DFT results

When the etch step (*O)Si(OH)3 + HCOOH(g) → *OH + Si(OCHO)(OH)3(g) (HCOOH breaking the last Si-O back bond; once the site has reacted with 2 H2O) on α-cristobalite SiO2(101) at a single-silanol coverage of 4.9 groups/nm² (lateral cell size: 1.63 nm²) is calculated with HSE06-D3(BJ)//r2SCAN+rVV10 with a CCSD(T) cluster correction (remark: r2SCAN+rVV10 missed its lab check on barriers), the ΔE‡ relative to the adsorbed reactants is 1.97 eV, the ΔETS vs. isolated reactants is 1.12 eV, the transition-state energy relative to the adsorbed products is 1.42 eV and the effective barrier (largest energy rise from an earlier to a later state along the pathway, including desorption) is 1.97 eV.
When the etch step Cl2(g) → Cl (held as an anion, near the surface but with no covalent bond to it) + Cl (on a further Si and a further Si), with the surface's Si-Si parted (the first reaction of Cl2 near the Ge-Si back bond of (*Si)2(*SiCl)GeCl; Ge in place of the reacting Si atom) on Si(100)-(2×1):Cl with one Cl on each dimer atom (in-plane supercell area: 1.18 nm2) is calculated with HSE06-D3(BJ)//r2SCAN+rVV10 (remark: r2SCAN+rVV10 missed its lab check on barriers; another bond may react more easily), the intrinsic barrier from the adsorbed state is 0.99 eV, the ΔETS (relative to the separated reactants) is 0.79 eV, the activation barrier in the reverse direction is 0.31 eV and the overall activation energy, taken as the largest climb from any state to a later one is 0.99 eV.